Computed values

Ti5Sn(010) surface [Cmmm, #65] | RPBE | non-dissociative CO2 adsorption energy with the RPBE functional -2.86 eV
Hf3Cu2Ge3(130) surface [Cmcm, #63] | RPBE | non-dissociative CO2 adsorption energy with the RPBE functional -1.99 eV